Computed values

When YPt4Al3 in R-3m is calculated with r2SCAN, the spectral reflectance R(λ) at 450 nm is 59 %, the spectral reflectance R(λ) at 550 nm is 66 %, the spectral reflectance R(λ) at 633 nm is 68 % and the spectral reflectance R(λ) at 650 nm is 68 %.

We ran r2SCAN on La2NiGa4Sn2 in I4/mmm and found that its spectral reflectance R(λ) at 450 nm is 57 %, its spectral reflectance R(λ) at 550 nm is 60 %, its spectral reflectance R(λ) at 633 nm is 64 % and its spectral reflectance R(λ) at 650 nm is 65 %.

We ran r2SCAN on Ag4 Ba3 Cu2 in C2/m, monoclinic and found that its spectral reflectance R(λ) at 450 nm is 49 %, its spectral reflectance R(λ) at 550 nm is 55 %, its spectral reflectance R(λ) at 633 nm is 57 % and its spectral reflectance R(λ) at 650 nm is 58 %.

We ran r2SCAN on Ca2 Ge2 Ni3 in C2/m, monoclinic and found that its spectral reflectance R(λ) at 450 nm is 43 %, its spectral reflectance R(λ) at 550 nm is 47 %, its spectral reflectance R(λ) at 633 nm is 50 % and its spectral reflectance R(λ) at 650 nm is 51 %.

We ran r²SCAN+rVV10 on Cu1 In1 Te2 in R3m, rhombohedral and found that its spectral reflectance R(λ) at 450 nm is 35 %, its spectral reflectance R(λ) at 550 nm is 32 %, its spectral reflectance R(λ) at 633 nm is 31 % and its spectral reflectance R(λ) at 650 nm is 31 %.

When In1 Ir6 La12 in Im-3, cubic is calculated with r2SCAN, the spectral reflectance R(λ) at 450 nm is 48 %, the spectral reflectance R(λ) at 550 nm is 52 %, the spectral reflectance R(λ) at 633 nm is 56 % and the spectral reflectance R(λ) at 650 nm is 58 %.

When C5 Ca4 Cu1 Ni2 in C2/m, monoclinic is calculated with r2SCAN, the spectral reflectance R(λ) at 450 nm is 28 %, the spectral reflectance R(λ) at 550 nm is 31 %, the spectral reflectance R(λ) at 633 nm is 32 % and the spectral reflectance R(λ) at 650 nm is 34 %.

When BaGaAs in C2/m is calculated with r²SCAN+rVV10, the spectral reflectance R(λ) at 450 nm is 42 %, the spectral reflectance R(λ) at 550 nm is 37 %, the spectral reflectance R(λ) at 633 nm is 34 % and the spectral reflectance R(λ) at 650 nm is 34 %.

When Sc3Cu2Ga9 in Immm is calculated with r2SCAN, the spectral reflectance R(λ) at 450 nm is 58 %, the spectral reflectance R(λ) at 550 nm is 61 %, the spectral reflectance R(λ) at 633 nm is 61 % and the spectral reflectance R(λ) at 650 nm is 61 %.

When ScMg5Au6 in Immm is calculated with r2SCAN, the spectral reflectance R(λ) at 450 nm is 74 %, the spectral reflectance R(λ) at 550 nm is 79 %, the spectral reflectance R(λ) at 633 nm is 80 % and the spectral reflectance R(λ) at 650 nm is 80 %.

We ran r2SCAN on Cu1 In1 Pd1 Zr1 in F-43m, cubic and found that its spectral reflectance R(λ) at 450 nm is 39 %, its spectral reflectance R(λ) at 550 nm is 39 %, its spectral reflectance R(λ) at 633 nm is 48 % and its spectral reflectance R(λ) at 650 nm is 50 %.

When Rb1 Se6 Zr2 in Immm, orthorhombic is calculated with r²SCAN+rVV10, the spectral reflectance R(λ) at 450 nm is 26 %, the spectral reflectance R(λ) at 550 nm is 36 %, the spectral reflectance R(λ) at 633 nm is 38 % and the spectral reflectance R(λ) at 650 nm is 39 %.

When Ca1 Cd4 Mg1 in C2/m, monoclinic is calculated with r2SCAN, the spectral reflectance R(λ) at 450 nm is 75 %, the spectral reflectance R(λ) at 550 nm is 74 %, the spectral reflectance R(λ) at 633 nm is 73 % and the spectral reflectance R(λ) at 650 nm is 73 %.

When HfNb3C2As2 in P3m1 is calculated with r2SCAN, the spectral reflectance R(λ) at 450 nm is 46 %, the spectral reflectance R(λ) at 550 nm is 50 %, the spectral reflectance R(λ) at 633 nm is 56 % and the spectral reflectance R(λ) at 650 nm is 56 %.

We ran r2SCAN on Cr2 Cu1 S4 in Fd-3m, cubic and found that its spectral reflectance R(λ) at 450 nm is 35 %, its spectral reflectance R(λ) at 550 nm is 34 %, its spectral reflectance R(λ) at 633 nm is 32 % and its spectral reflectance R(λ) at 650 nm is 32 %.

When Nb1 Rh2 Sn1 in I4/mmm, tetragonal is calculated with r2SCAN, the spectral reflectance R(λ) at 450 nm is 55 %, the spectral reflectance R(λ) at 550 nm is 50 %, the spectral reflectance R(λ) at 633 nm is 50 % and the spectral reflectance R(λ) at 650 nm is 50 %.